First-principles data

| crystal | symmetry | case | method | result | measured |
|---|---|---|---|---|---|
| SrTa4O11 | P6_322, hexagonal | C_O center (site 3 of 3), substituted fraction x = 1/22 | HSE06 | calculated largest gap near E_F 2.482 eV; calculated energy of the lowest unoccupied state relative to the highest occupied state 2.482 eV; net spin magnetisation per cell 2 μB | - |
| barium titanate (BaTiO3) | C222_1, orthorhombic | - | PBEsol0 | calculated largest gap near E_F 4.297 eV; calculated energy of the lowest unoccupied state relative to the highest occupied state 4.297 eV | BaTiO3 (perovskite): band gap = 3.2 eV (approximate, undoped) |